Computed values

According to r²SCAN+rVV10, the reaction SiH2Cl2(g) → SiHCl2* + H* (dissociative adsorption) at facing atoms of two dimer rows (bare Si and bare Si) on clean Si(001)-2×1 (2.36 nm² cell) (remark: not checked against measurements) has an energy of adsorption before reaction, with negative values for bound states of -0.40 eV.